DFT results

epsilon-SnCu$_{3}$ (No. 59), biaxially strained by +0.8% in the (001) plane
functional: SevenNet-l3i5 (machine-learned potential)
remark: without LO-TO splitting
highest zone-center phonon frequency: 206 cm⁻¹

yttrium hafnium arsenide YHfAs (No. 129)
functional: PET-MAD-S 1.6 (machine-learned potential)
volume: 22.0 Å³ per atom

Pt$_{2}$Ti$_{2}$S$_{3}$Se$_{5}$ (No. 6), +0.75% [001] uniaxial strain
functional: PBEsol+DMFT
largest lasting moment of a d shell in the paramagnet: 0.060 μB
largest instantaneous moment of a d shell: 1.456 μB
mass enhancement of the quasiparticles: 1.073

Ca$_{2}$SiTe$_{4}$ (No. 121)
functional: revM11
calculated band gap: 6.61 eV

cadmium bromide CdBr$_{3}$ (No. 5)
functional: PBEsol
density: 4.115 g/cm³
mean distance to the nearest neighbour: 2.578 Å
lattice constant a: 12.09 Å
lattice constant b: 6.330 Å
lattice constant c: 8.845 Å
β of the conventional cell: 122.8 °

Rh$_{2}$BaAsP (No. 107)
functional: SOGGA
volume: 19.6 Å³ per atom

magnesium lanthanum germanide MgLaGe$_{2}$ (No. 123)
functional: optB88-vdW
remark: without LO-TO splitting
highest zone-center phonon frequency: 197 cm⁻¹

CdHg$_{4}$SeTe$_{4}$ (No. 160)
functional: Stillinger-Weber (force field)
elastic constant C44: 14.49 GPa
Poisson's ratio (Hill average): 0.337
longitudinal speed of sound in a polycrystal: 2.924 km/s
transverse speed of sound in a polycrystal: 1.451 km/s
elastic Debye temperature: 151.8 K